First-principles data

In experiments on EuF2 (Fm-3m), the bulk modulus is 64.4 GPa (fluorite, single crystal, 300 K, adiabatic, from single-crystal constants, ultrasonic pulse).
Q: What does r2SCAN+D4 give for fluorite europous fluoride?
A: The compression modulus is 78 GPa.